At the r2SCAN level, FeCo2B [Pnma] shows an anisotropy field μ0H_A (self-consistent r2SCAN) of 0.9 T, a self-consistent magnetic hardness factor κ at the r2SCAN level of 0.50, a (BH)max upper limit (r2SCAN, self-consistent) of 578 kJ/m³ and a magnetic polarization (J = μ_0M) from r2SCAN of 1.70 T.
According to r2SCAN, Fe4CoB2P [I4/mcm] has an anisotropy field μ0H_A (self-consistent r2SCAN) of 0.5 T, a self-consistent magnetic hardness factor κ at the r2SCAN level of 0.41, a (BH)max upper limit (r2SCAN, self-consistent) of 366 kJ/m³ and a magnetic polarization (J = μ_0M) from r2SCAN of 1.44 T.
According to r2SCAN, MnFe2CoPt4 [P4/mmm] has an anisotropy field μ0H_A (self-consistent r2SCAN) of -3.4 T, a self-consistent magnetic hardness factor κ at the r2SCAN level of 0.00, a (BH)max upper limit (r2SCAN, self-consistent) of 0 kJ/m³ and a magnetic polarization (J = μ_0M) from r2SCAN of 0.58 T.